At the ωB97X-D3(BJ) level, the MoO<sub>2</sub>Br<sub>2</sub> + BCl<sub>3</sub> → MoO<sub>2</sub>BrCl + BBrCl<sub>2</sub> ligand-exchange transition state in the gas phase (singlet channel, step 1 out of 2) shows a B-Br distance (bond that the reaction forms) of 2.31 Å and a B-Br Mayer bond order (bond that the reaction forms) of 0.54.